| Formula | Space group | System | Theory | Remark | Highest zone-center phonon [cm-1] |
|---|---|---|---|---|---|
| monoclinic C5H5NO3S | P2_1/c, #14 | at 2 GPa | r2SCAN+D3(BJ) | without LO-TO splitting | 3284 |
| α-tetrathiafulvalene (C6H4S4) | - | at 8 GPa | r2SCAN+D3(BJ) | without LO-TO splitting | 3278 |
| tetragonal Ba2CoAuN | P4/mmm, #123 | - | PET-OMat-S (machine-learned potential) | without LO-TO splitting | 719 |
| orthorhombic Ba4CuPdSi6 | Fmm2, #42 | - | SevenNet-0 (machine-learned potential) | without LO-TO splitting | 321 |
| tetragonal Hf2Cu2GaSiAs2 | P-4m2, #115 | - | HSE06 | without LO-TO splitting | 282 |
| tetragonal InB3P4 | P-4m2, #115 | - | GFN1-xTB (tight binding) | without LO-TO splitting | 707 |
| LiAgSr2Te2F2 | P-4m2 | - | PBEsol | without LO-TO splitting | 326 |
| Ru2Co3Rh | Pmm2 | - | MACE-MPA-0 (machine-learned potential) | without LO-TO splitting | 211 |